First-principles data

Formula; Case; Theory; Remark; Result
H interstitial near the amorphous La2O3/amorphous HfO2 interface; site in a-La2O3 at 0.1 Å from interface no. 1, bound to 1 O in the +1 state and to 1 Hf plus 2 La in the -1 state; HISS; "one site in one model; the same calculation in HSE06 missed its lab check"; transition level above valence band of amorphous La2O3 (+1/-1) 3.59 eV
O interstitial near the amorphous La2O3/amorphous SiO2 interface; charge-dependent bonding (+2: 4 La + 1 O, -2: 4 La), 3.2 Å within a-La2O3 from interface 1; hybrid DFT (HSE06); "one site in one model; a metastable level; includes a wider rearrangement of the stack; the defect moves or rebonds away from this site; not converged with the cell's size; its depth differs with its charge; this method missed its lab check"; "transition level above valence band of amorphous La2O3 (0/-1) 2.01 eV; transition level below conduction band of amorphous La2O3 (0/-1) 2.71 eV; transition level above valence band of amorphous SiO2 (0/-1) 4.12 eV; transition level below conduction band of amorphous SiO2 (0/-1) 3.35 eV; transition level above valence band of amorphous La2O3 (-1/-2) 0.91 eV; transition level below conduction band of amorphous La2O3 (-1/-2) 3.81 eV"